Simulation summary

We ran r2SCAN on Cd₃Mg₂SSe₄ [R3m, rhombohedral] and found that its density is 4.494 g/cm³, its mean distance to the nearest neighbour is 2.582 Å, its lattice constant a is 4.249 Å, its lattice constant c is 52.03 Å and its mean distance from the Mg site to its 4 nearest neighbours is 2.583 Å.
When Pd₂P₄S₁₁O [P2, monoclinic] is calculated with r2SCAN, the density is 3.012 g/cm³, the mean distance to the nearest neighbour is 1.999 Å, the lattice constant a is 5.139 Å, the lattice constant b is 5.210 Å, the lattice constant c is 14.55 Å and the β of the conventional cell is 93.28 °.
We ran r²SCAN+D3(BJ) on PN2F5 [Immm] and found that its density is 2.176 g/cm³, its mean distance to the nearest neighbour is 1.473 Å, its lattice constant a is 3.580 Å, its lattice constant b is 7.917 Å, its lattice constant c is 8.292 Å and its mean distance from the P site to its 6 nearest neighbours is 1.638 Å.
When Zr₈AgAuGa₂ [P422, tetragonal] is calculated with r2SCAN, the density is 7.813 g/cm³ and the mean distance to the nearest neighbour is 2.827 Å.
When K₂PbSnSb₂ [P3m1, trigonal] is calculated with r2SCAN, the density is 4.774 g/cm³, the mean distance to the nearest neighbour is 3.150 Å, the lattice constant a is 4.484 Å, the lattice constant c is 12.94 Å and the mean distance from the Sb site to its 3 nearest neighbours is 2.960 Å.
We ran r2SCAN on BeZn₃SeTe₃ [R3m, rhombohedral] and found that its density is 5.368 g/cm³, its mean distance to the nearest neighbour is 2.521 Å, its lattice constant a is 4.178 Å, its lattice constant c is 40.95 Å and its mean distance from the Be site to its 4 nearest neighbours is 2.472 Å.
When RuPt₃Cu₂Al₆ [I4mm, tetragonal] is calculated with r2SCAN, the density is 9.863 g/cm³, the mean distance to the nearest neighbour is 2.561 Å, the lattice constant a is 4.249 Å, the lattice constant c is 18.19 Å, the mean distance from Ru to its 14 nearest neighbours is 2.769 Å and the mean distance from Pt to its 14 nearest neighbours is 2.810 Å.
When TiNb2CoIr2Al6 [Cmmm] is calculated with r2SCAN, the density is 7.964 g/cm³, the mean distance to the nearest neighbour is 2.586 Å, the lattice constant a is 4.100 Å, the lattice constant b is 12.30 Å, the lattice constant c is 6.938 Å and the mean distance from Ti to its 12 nearest neighbours is 2.847 Å.
We ran r2SCAN on TiNi₆P₄ [P6̄m2, hexagonal] and found that its density is 6.849 g/cm³, its mean distance to the nearest neighbour is 2.265 Å, its lattice constant a is 6.593 Å, its lattice constant c is 3.374 Å and its mean distance from the Ti site to its 12 nearest neighbours is 2.744 Å.
When Sc₂Se₃ [P3̄m1, trigonal] is calculated with r²SCAN+D3(BJ), the density is 4.454 g/cm³, the mean distance to the nearest neighbour is 2.647 Å, the lattice constant a is 3.857 Å, the lattice constant c is 9.456 Å and the mean distance from the Se site to its first shell of neighbours is 2.722 Å. As measured, Sc2Se3 (Sc2S3 type, orthorhombic, Fddd) has a density of 4.55 g/cm³ (298 K).
When TiFeCoSi [F-43m] (+1.5% biaxial strain in the (001) plane) is calculated with r2SCAN, the density is 6.826 g/cm³, the mean distance to the nearest neighbour is 2.471 Å, the shortest distance from Ti to its first shell of neighbours is 2.471 Å, the longest distance from Ti to its first shell of neighbours is 2.471 Å and the strain normal to the (001) plane is -1.696 %.
When CuY₃N₂S₂ [P4̄m2, tetragonal] is calculated with r2SCAN, the density is 4.300 g/cm³, the mean distance to the nearest neighbour is 2.308 Å, the lattice constant a is 3.994 Å, the lattice constant c is 10.23 Å and the mean distance from the Y site to its 4 nearest neighbours is 2.394 Å.
We ran r2SCAN on In₃Ni₂ [Immm, orthorhombic] and found that its density is 8.454 g/cm³, its mean distance to the nearest neighbour is 2.545 Å, its lattice constant a is 3.598 Å, its lattice constant b is 3.600 Å, its lattice constant c is 14.01 Å and its mean distance from the In site to its first shell of neighbours is 3.011 Å.
When Sr3In2SnGe [Imm2] is calculated with r2SCAN, the density is 4.998 g/cm³, the mean distance to the nearest neighbour is 3.057 Å, the lattice constant a is 4.501 Å, the lattice constant b is 4.959 Å, the lattice constant c is 20.36 Å and the mean distance from the In site to its 3 nearest neighbours is 2.774 Å.
When BaSc₂Ag₃ [P4/mmm, tetragonal] is calculated with r2SCAN, the density is 6.477 g/cm³, the mean distance to the nearest neighbour is 3.021 Å, the lattice constant a is 3.576 Å, the lattice constant c is 11.04 Å and the mean distance from the Sc site to its 14 nearest neighbours is 3.221 Å.
When Ta₄WMo [Amm2, orthorhombic] is calculated with r2SCAN, the density is 16.18 g/cm³, the mean distance to the nearest neighbour is 2.737 Å, the lattice constant a is 4.640 Å, the lattice constant b is 3.245 Å, the lattice constant c is 13.68 Å and the mean distance from W to its 8 nearest neighbours is 2.790 Å.
We ran r2SCAN on HfTiCN [Pmma, orthorhombic] and found that its density is 9.448 g/cm³, its mean distance to the nearest neighbour is 2.186 Å, its lattice constant a is 5.256 Å, its lattice constant b is 3.144 Å, its lattice constant c is 5.369 Å and its mean distance from the Ti site to its 6 nearest neighbours is 2.231 Å.
When FeCo₄Zn₃ [P4/mmm, tetragonal] is calculated with PBEsol (remark: doubtful), the density is 9.011 g/cm³ and the lattice constant c is 11.30 Å.
We ran r2SCAN on Ta₅Nb₃Pt₂ [Amm2, orthorhombic] and found that its density is 15.00 g/cm³, its mean distance to the nearest neighbour is 2.776 Å, its lattice constant a is 3.554 Å, its lattice constant b is 4.377 Å, its lattice constant c is 22.39 Å and its mean distance from Nb to its 14 nearest neighbours is 3.052 Å.
We ran rVV10 on PtBr₂ClI [C2/m, monoclinic] and found that its density is 6.225 g/cm³, its mean distance to the nearest neighbour is 2.549 Å, its lattice constant a is 11.15 Å, its lattice constant b is 7.735 Å, its lattice constant c is 8.463 Å and its β of the conventional cell is 130.9 °.
When Mn2FePb [P4/mmm] is calculated with PBEsol, the density is 10.65 g/cm³, the mean distance to the nearest neighbour is 2.710 Å, the lattice constant a is 3.967 Å, the lattice constant c is 3.694 Å and the mean distance from the Pb site to its 14 nearest neighbours is 2.878 Å.
We ran PBEsol on Cu2InBSe4 [I-4] and found that its density is 5.844 g/cm³, its mean distance to the nearest neighbour is 2.229 Å, its lattice constant a is 5.465 Å, its lattice constant c is 10.82 Å and its mean distance from the B site to its 4 nearest neighbours is 2.086 Å.
We ran r2SCAN on In₄GaAlNP₅ [Cm, monoclinic] and found that its density is 4.532 g/cm³, its mean distance to the nearest neighbour is 2.338 Å, its lattice constant a is 20.68 Å, its lattice constant b is 3.954 Å, its lattice constant c is 6.880 Å and its β of the conventional cell is 109.2 °.
We ran r2SCAN on LaNi₄In [F4̄3m, cubic] and found that its density is 8.922 g/cm³, its mean distance to the nearest neighbour is 2.643 Å, its lattice constant a is 7.138 Å and its mean distance from the Ni site to its 6 nearest neighbours is 2.524 Å.
We ran r²SCAN+D3(BJ) on Ta2NbPtS8 [Pmm2] and found that its density is 6.430 g/cm³, its mean distance to the nearest neighbour is 2.437 Å, its lattice constant a is 3.387 Å, its lattice constant b is 12.16 Å, its lattice constant c is 5.684 Å and its mean distance from the Pt site to its 6 nearest neighbours is 2.496 Å.
When PbS₂ [P6₃mc, hexagonal] is calculated with r²SCAN+D3(BJ), the density is 6.201 g/cm³, the mean distance to the nearest neighbour is 2.684 Å, the lattice constant a is 3.821 Å, the lattice constant c is 11.49 Å and the mean distance from the Pb site to its 6 nearest neighbours is 2.685 Å.
When InAg [P6₃/mmc, hexagonal] is calculated with r2SCAN, the density is 8.139 g/cm³, the mean distance to the nearest neighbour is 2.840 Å, the lattice constant a is 4.315 Å, the lattice constant c is 5.635 Å and the mean distance from the Ag site to its 8 nearest neighbours is 2.851 Å.
When YPd₃P [I4mm, tetragonal] is calculated with PBEsol, the density is 8.661 g/cm³, the mean distance to the nearest neighbour is 2.430 Å, the lattice constant a is 3.957 Å, the lattice constant c is 10.76 Å and the mean distance from the Pd site to its first shell of neighbours is 2.326 Å.
We ran r2SCAN on NbTiMo₄ [P3m1, trigonal] and found that its density is 9.104 g/cm³, its mean distance to the nearest neighbour is 2.712 Å, its lattice constant a is 4.502 Å, its lattice constant c is 5.450 Å and its mean distance from the Ti site to its 8 nearest neighbours is 2.752 Å.
We ran r²SCAN+rVV10 on WReTe₄ [R3m, rhombohedral] and found that its density is 9.317 g/cm³, its mean distance to the nearest neighbour is 2.705 Å, its lattice constant a is 3.622 Å, its lattice constant c is 41.44 Å and its mean distance from the Re site to its 6 nearest neighbours is 2.674 Å.
We ran rVV10 on Ti₂SSeTe₂ [P3m1, trigonal] and found that its density is 5.159 g/cm³, its mean distance to the nearest neighbour is 2.605 Å, its lattice constant a is 3.653 Å, its lattice constant c is 12.87 Å and its mean distance from the Ti site to its 6 nearest neighbours is 2.661 Å.
When Fe₂Sb₂O₇ [C2/m, monoclinic] is calculated with PBEsol (remark: not the ground state; doubtful), the density is 5.127 g/cm³ and the mean distance from the Sb site to its 4 nearest neighbours is 1.953 Å.